r2SCAN meta-GGA predicts that LaPtAsF (space group P4/nmm) has a density of states within about 0.2 eV of the Fermi level of 0.784 states/eV per atom.